Simulation summary

According to HSE06 hybrid DFT, a (100)-oriented surface of ordered GaAs0.5Sb0.5 [No. 31] (film thickness 8.3 Å) has an ionization potential (IP) of 5.14 eV.

At the r2SCAN meta-GGA level, a (100)-oriented surface of AgGaMg2S4 [No. 121] (film thickness 8.5 Å) shows an ionization potential (IP) of 6.48 eV.

At the WC level, a (110)-oriented surface of Cu2F6La [No. 12] (film thickness 7.4 Å) shows an ionization potential (IP) of 5.61 eV.

According to DFT (PBEsol), the (10-11) surface of Li2ZrF6 [P-31m] (9.5 Å film) has an ionization potential (IP) of 9.66 eV.